* trigonal S3Se3Sn2V in P3m1, no. 156, -2% biaxial strain parallel to (0001): LDA net magnetization 0.11 μB per atom
* monoclinic Mo3Te8W in Pm, no. 6, +1% biaxial strain parallel to (001): r2SCAN+rVV10 theoretical bandgap 0.00 eV